DFT results

We ran r²SCAN on Y₂IrPtGa₄ (Amm2) and found that its CIE L* is 78, its redness (a*) is 0.00, its CIELAB b* is 8 and its CIELAB chroma is 8. When V₆O₅F₁₉ (P1) is calculated with r2SCAN+U+rVV10, the effective mass of electrons is 25.00 mₑ. We ran r2SCAN+rVV10 on Li₃BaSb₂ (C2/m) and found that its formation energy per atom is -0.92 eV/atom. We ran r2SCAN+rVV10 on NaGa4I5 (I4/m) and found that its theoretical direct gap Eg^dir is 1.89 eV and its theoretical band gap with SOC is 1.84 eV. When Ba₂AuAt (R3̄m) is calculated with r2SCAN+rVV10, the electric field gradient Vzz at Ba is -4.74 ×10²¹ V/m², the EFG asymmetry (Ba) is 0.00, the Ba NQCC (absolute value) is 27.1 MHz, the highest zero-field quadrupole resonance frequency of the Ba nuclei is 13.5 MHz, the electric field gradient Vzz at At is 11.4 ×10²¹ V/m² and the EFG asymmetry (At) is 0.00. When La₃Mg₃Zn₈ (Immm) is calculated with r²SCAN, the CIE L* is 83, the redness (a*) is 1, the CIELAB b* is -1 and the CIELAB chroma is 2. When YScPt (P-62m) is calculated with r²SCAN, the real part ε1 of the complex permittivity for 633 nm light is -0.02 and the imaginary part of the dielectric function at 633 nm is 14. We ran r²SCAN on the 119Sn Mössbauer effect in Hf₄VSn₃ (I4/mcm) and found that its mean isomer shift δ with respect to CaSnO₃ or SnO₂ is 1.56 mm/s.